Crystal & Space group & Functional & Formation energy from the elements [eV atom⁻¹] \\
\hline
Hf3Si3As8 & C2 & PET-OMat-S+D3(BJ) (machine-learned potential) & -0.21 \\
VSn3S7Se & P3m1 & rev-vdW-DF2 & -0.55 \\
Pb5STe4 & I4/mmm & PET-OMAD-S (machine-learned potential) & -0.38 \\
Ge7Si3 & R3m & SevenNet-l3i5 (machine-learned potential) & 0.01 \\
CdIn2SiO6 & P-6m2 & r²SCAN+rVV10 & -1.77 \\
SnSiS4 & P-4m2 & SevenNet-l3i5+D3(BJ) (machine-learned potential) & -0.50 \\
ScZn2SbO6 & Fm-3m & GGA-PBEsol & -1.39 \\
Y5InN6 & C2/m & PET-OMat-S (machine-learned potential) & -1.45 \\